Calculated properties

Task: estimate the r²SCAN+U result for tetragonal manganese(III) fluoride (space group I4₁/a).
Answer: maximum spin polarization of the current over all directions 0.0 %, maximum altermagnetic spin splitting 0.00 eV, average altermagnetic (AM) splitting of opposite-spin bands 0.000 eV and energy gain of the most stable altermagnetic configuration over the lowest non-altermagnetic one -31.3 meV per magnetic atom

Q: What does r²SCAN+U give for FeO (space group Cccm)?
A: The maximum spin polarization of the current over all directions is 0.0 %, the maximum altermagnetic spin splitting is 0.00 eV, the average altermagnetic (AM) splitting of opposite-spin bands is 0.000 eV and the energy gain of the most stable altermagnetic configuration over the lowest non-altermagnetic one is -49.3 meV per magnetic atom.